First-principles data

r2SCAN predicts that orthorhombic NaNpO4 (space group Cmmm, No. 65) has a cell volume per atom of 14.2 Å³ per atom.